Calculated properties

## CH3 on Ir(111) with 2.5 Me-amd nm⁻² preadsorbed, 1.61 nm² cell, Me-amd: N,N'-dimethylacetamidinate
rev-vdW-DF2 results
remark: this method missed its lab check on clean surfaces; the clean surface's cell may differ in width
adsorption energy relative to that on the clean surface (positive = destabilized): 0.03 eV

## layered hexagonal AlN co-doped with 16.7 cat% Ga and 16.7 cat% La, held flat, zero external stress, random alloy modelled by one Al32Ga8La8N48 SQS
r2SCAN+rVV10 results
remark: the same calculation in HSE06 missed its lab check
theoretical energy gap (counting any defect levels): 2.0 eV

## amorphous InGaO_x (In/Ga = 1/5), O atom (bonded to 2 In and 1 Ga at 1.82 to 2.19 Å), defect-free, melt-quenched sample 5
HSE06 on r2SCAN geometries results
remark: such values missed their lab check; a learned potential made the glass
C_Q(¹⁷O): 5.18 MHz

## an O vacancy holding one H in amorphous In-Ga oxide (In:Ga = 2:1), mean over 9 sites with 2 In + 1 Ga around the site
HSE06 results
remark: a learned potential made the glass; not checked against measurements; the RPA puts such levels lower in energy; some of its traps are shallow in r2SCAN, and may ionise in a larger cell; leaves out sites that trap nothing; at some sites another trap is over 1 eV lower
(+/-) level's depth below the conduction band minimum: -1.00 eV
EC − ε(+1/-1) after any downhill hop in each charge state: -1.16 eV

## zircon-type hafnium orthosilicate, hafnium-site vanadium, charge -1, spin 1, about Cs symmetry, nucleus: Hf with 8 O at 2.10 to 2.29 Å, 3.52 Å from the atom with the most spin
HSE06 results
remark: hardly checked against measurements for such a metal; the isotropic part lacks core polarization
smallest-magnitude principal value of the ¹⁷⁷Hf hyperfine tensor: 2.70 MHz
intermediate-magnitude principal value of the ¹⁷⁷Hf hyperfine tensor: 2.83 MHz
¹⁷⁷Hf A-tensor eigenvalue of largest magnitude: 3.38 MHz

## β-Si3N4(0001) functionalized with 6.0 NH2 and 6.0 NH per square nanometer, reaction N-Zr(NH2)2(NMe2)* + NH3 → N-Zr(NH2)3* + HNMe2 (co-reactant's ligand exchange; following N-H* + Zr(NMe2)4 → N-Zr(NMe2)3* + HNMe2 and then N-Zr(NMe2)3* + NH3 → N-Zr(NH2)(NMe2)2* + HNMe2 and then N-Zr(NH2)(NMe2)2* + NH3 → N-Zr(NH2)2(NMe2)* + HNMe2; the grafted Zr is bonded to one N, one NH and one NH2 of the surface), 1.50 nm² surface cell
RPBE//r2SCAN+rVV10 results
remark: r2SCAN+rVV10 missed its lab check on barriers
barrier height ΔE‡ referenced to the adsorbed reactant state: 1.15 eV
barrier height measured from the separated reactants: 0.74 eV
E(TS) − E(adsorbed products): 0.37 eV
overall barrier Eb (biggest climb from any state to a downstream state, up to and including desorption): 1.15 eV

## wurtzite GaN (P63mc), In on Ga's site next to interstitial F, in its lowest form at each charge
DD-r2SCAN results
remark: not checked against measurements
relaxation volume in charge state -1 with the Fermi level at the valence band maximum: 14.8 Å^3
defect relaxation volume in charge state -1 at EF = E_CBM: 8.8 Å^3
rate of change of the formation energy with equibiaxial tensile strain in (001), charge -1, Fermi level at the top of the valence band: -278 meV/%
rate of change of the formation energy with uniaxial-stress tensile strain along [100], q = -1, Fermi energy at the valence band edge, lowest value over orientations: -101 meV/%
max ∂E_form/∂ε for [100] uniaxial stress, tension positive, maximum taken over orientations, charge state q = -1, εF = VBM: -90 meV/%

## thermal ALD of CuAl2 on Al-terminated θ-CuAl2(001) from [Cu(Me-amd)]2, then Al(CH3)3, doses: 10 Pa for 2 s then 100 Pa for 10 s, with 5 s purges, Me-amd: N,N'-dimethylacetamidinate
a mean-field microkinetic model on r2SCAN+rVV10//rev-vdW-DF2 (worse than guessing on published processes) results
remark: this model missed its lab check; growth from the precursor alone may be false; the precursor already loosens a ligand as it lands; the model has no sink for the precursor's carbon, so any that stays limits growth; saturation is unsure, as dense layers rebuild the surface; the cycles deposit an excess of the co-reactant's metal, with solid AlN favoured; the co-reactant alone keeps depositing its own metal; not yet steady
net Cu loading per cycle at T = 400 °C: 0.14 atoms/nm²

## gas-phase ion-pair formation e⁻ + Cu(acac)(PMe3) → Cu(acac)⁻ + PMe3⁺ + e⁻, acac: acetylacetonato
ωB97M-V//ωB97X-D3(BJ) results
remark: not checked against measurements
thermodynamic energy threshold E_thr at 0 K: 9.23 eV

## molybdenum (Mo) (Im-3m), Cu_Mo-O_i pair, pair at 2.66 Å in a cell of 108 lattice sites, no bridging host atoms, 5 Mo in the first shell of O
PBEsol on rescaled r2SCAN geometries results
remark: not checked against measurements; the interaction reaches far, so further shells and periodic images may matter
binding energy (positive for attraction): 0.501 eV

## 4H-SiC (P63mc), N on C's site next to a vacancy of C, on the hexagonal site of C and the quasi-cubic site of C, net spin 1 μB at charge 0 and 0 μB at charge -1
HSE06 results
remark: such values missed their lab check
E_rel (q = 0, from the q = -1 geometry): 0.47 eV
Huang–Rhys factor S for relaxation in charge state 0 from the geometry of charge state -1: 9.0
energy of the effective phonon mode at charge 0, 1D configuration coordinate for the 0/-1 transition: 46 meV
E_rel (q = -1, from the q = 0 geometry): 0.51 eV
Huang–Rhys factor S for relaxation in charge state -1 from the geometry of charge state 0: 8.8
energy of the effective phonon mode at charge -1, 1D configuration coordinate for the 0/-1 transition: 52 meV

## indium gallium zinc oxide (ZnInGaO4) (R3m), Mn_In center, orientationally averaged, ordered configuration, 1×10²⁰ cm⁻³ defects in the +1 charge state with 3 unpaired electrons each, without scattering by free carriers
HSE06 (partly with r2SCAN force constants) + T-matrix and Boltzmann transport results
remark: the same calculation in r2SCAN missed its lab check on dopants that give free carriers; the defect's scattering is probably a little low; leaves out scattering by the defect's spin or reorientation; the change in the bonds probably reaches beyond the atoms calculated; the real, disordered material conducts heat much less well
LTC at 300 K with the defect modelled solely by changes in interatomic force constants: 22.7 W/(m·K)